Computed values

| formula | space group | theory | E_onset (direct absorption, α = 1/μm) [eV] | calculated absorption onset relative to the band gap [eV] | E_onset (direct absorption, α = 10/μm) [eV] | α at 589 nm (direct transitions only) [per μm] | ideal solar cell efficiency for a 0.5 μm thick absorber with direct absorption only [%] |
|---|---|---|---|---|---|---|---|
| CuGeTeO₆ | C2/c, #15 | r2SCAN shifted to the HSE06 gap | 3.87 | 0.05 | 3.93 | 0.00 | 0.1 |
| Li₄VN₃ | Ibca, #73 | r2SCAN shifted to the HSE06 gap | 3.32 | 0.25 | 3.42 | 0.00 | 2.1 |